Calculated properties

When YAt₃ (space group Cmcm) is calculated with r2SCAN+D3(BJ), the energy of formation is -1.62 eV per atom. When MgCd2C3N6 (space group C2/m) is calculated with DFT (LDA) (remark: doubtful), the mean electron mass is 0.86 electron masses. When BiSBr (space group P-1) is calculated with HSE06+D3(BJ), the calculated band gap is 2.04 eV. When BiSBr (SbSI type, Pnma) is measured, the band gap is 1.88 eV. When InGaAl4N3P3 (space group Cm) is calculated with DFT-r2SCAN, the shortest distance from In to its first shell of neighbours is 2.197 Å and the longest distance from In to its first shell of neighbours is 2.515 Å. When Mg₆InSn (space group P-6m2) is calculated with r2SCAN+D3(BJ), the volume is 21.5 Å³ per atom. We ran PET-OMat-S (machine-learned potential) on Ta3TiV2C6 (space group P4mm) and found that its bulk modulus is 292 GPa. We ran PET-OMAD-S (machine-learned potential) on Cd₄SSe₂Te (space group P-4m2) and found that its volume is 28.7 Å³ per atom. We ran DFT-PBEsol on Au2In2SnSb (space group R3m) and found that its energy of formation is -0.15 eV per atom. When HfNiAs (space group P6₃/mmc) is calculated with DFT-HSE06, the calculated band gap is 0.00 eV. We ran optB88-vdW on Ag₂AsS₃ (space group Imm2) (under biaxial strain of -4.5% in the (100) plane) and found that its mean in-plane stress, positive in tension is 0.429 GPa. We ran SCAN+rVV10 on CdHfO₃ (space group R-3) and found that its volume is 12.9 Å³ per atom. We ran MACE-MPA-0 (machine-learned potential) on AuGaSe₂O₈ (space group C2/m) (remark: doubtful: it relaxed to a cell whose proportions differ from the given one's by over 8%; without LO-TO splitting) and found that its top optical phonon is 844 cm⁻¹.